First-principles data

According to an optimally tuned hybrid with spin-orbit coupling, ScSeBr [Pmmn] has a theoretical bandgap energy of 2.86 eV.

According to r2SCANh, KSnN [P63mc] has a theoretical bandgap energy of 2.10 eV.

According to r2SCAN, karrooite (magnesium dititanate) [Cmcm] has a theoretical bandgap energy of 3.26 eV. In experiments on it, the band gap is 3.6 eV (298 K).

According to HSE06, KAs2BrCl6 [Cmcm] has a theoretical bandgap energy of 3.62 eV.

At the r2SCAN level, LiCrSe2 [P63/mmc] shows a theoretical bandgap energy of 1.08 eV.

At the HSE06 level, Tl2PbZrS4 [C2/c] shows a theoretical bandgap energy of 1.42 eV.

According to r2SCAN, Ag2FeCrO4 [P2/m] has a theoretical bandgap energy of 0.80 eV.

According to HSEsol, TlAl3Se5 [R3m] has a theoretical bandgap energy of 2.23 eV.

At the HSE06 level, Cu3TeSe3Cl [R3m] shows a theoretical bandgap energy of 1.29 eV.

According to HSE06, Na2Ca2ThO5 [C2/m] has a theoretical bandgap energy of 5.34 eV.

At the r2SCAN+rVV10 level, Rb2PdI5 [C2/m] shows a theoretical bandgap energy of 0.25 eV.

At the HSEsol level, Cs2MgBr4 [P21/m] shows a theoretical bandgap energy of 5.16 eV.

According to HSE06, chalcopyrite zinc silicon arsenide [I-42d] has a theoretical bandgap energy of 1.78 eV. As measured, ZnSiAs2 (I-42d) has a band gap of 1.7 eV (chalcopyrite, 300 K, direct).

According to PBE, DyRuB2 [Pnma] (remark: 4f levels left out) has a theoretical bandgap energy of 0.00 eV.

At the HSE06 level, NaDyO2 [C2/c] (remark: 4f levels left out) shows a theoretical bandgap energy of 5.92 eV.

At the r2SCAN level, NdMg5Cu2 [Cmcm] (remark: 4f levels left out) shows a theoretical bandgap energy of 0.00 eV.

According to r2SCAN, ScReC2 [R3m] has a theoretical bandgap energy of 0.00 eV.

According to HSE06, AuBrF [Ibam] has a theoretical bandgap energy of 2.23 eV.

According to r2SCAN, LiAuCl2 [P2/c] has a theoretical bandgap energy of 2.22 eV.

According to r2SCAN, CaCrAs [Pnma] has a theoretical bandgap energy of 0.00 eV.

According to r2SCAN, Cs2GeI2Br4 [I4/mmm] has a theoretical bandgap energy of 0.51 eV.

According to r2SCANh, barium orthotitanate (Ba2TiO4) [P21/c] has a theoretical bandgap energy of 5.62 eV.

At the PBEsol level, LiCuFeF6 [P42nm] shows a theoretical bandgap energy of 0.00 eV.

According to HSE06, K4AgF5 [Immm] has a theoretical bandgap energy of 4.49 eV.

According to r2SCAN, KCuTi2S4 [R-3m] has a theoretical bandgap energy of 0.00 eV.

According to r2SCAN, Li2MnSiS4 [I-4] has a theoretical bandgap energy of 2.79 eV.

According to HSE06, CaMgCoH5 [P4/nmm] has a theoretical bandgap energy of 1.35 eV.

At the HSE06 level, Ca2PCl [R-3m] shows a theoretical bandgap energy of 2.22 eV.

According to PBE, Tl3Ag5Te4 [R3m] has a theoretical bandgap energy of 0.00 eV.

According to HSE06, PdPS [C2/c] has a theoretical bandgap energy of 1.93 eV. In the lab, PdPS (Pbcn) shows an optical gap of 1.38 eV (single crystal, 298 K, optical transmission).

According to HSE06, Ba3Pt [R-3] has a theoretical bandgap energy of 0.00 eV.

At the HSE06 level, lanthanum bismuthide (LaBi) [Fm-3m] shows a theoretical bandgap energy of 0.00 eV. In experiments on LaBi (Fm-3m), the band gap is 0 eV (NaCl type, a metal, no gap).